DFT results

crystal; symmetry; system; theory; ²⁷Al C_Q [MHz]; spin density integrated over the atom's Voronoi cell [electrons]
alpha-Al2O3; R-3c; Ca on Al's site next to Cl on O's site, charge +1, spin 1/2, about C1 symmetry, nucleus: Al with 6 O at 1.78 to 2.22 Å, 2.22 Å from the atom with the most spin; DD-PBE0 on HSE06 geometries; -7.67; -0.008
wurtzite AlN; No. 186; O substitutional on N paired with a B substitutional on Al, charge 0, spin 1/2, about Cs symmetry, nucleus: Al with 4 N at 1.88 to 1.94 Å, 3.25 Å from the atom with the most spin; PBEsol on HSE06 geometries; -2.46; 0.023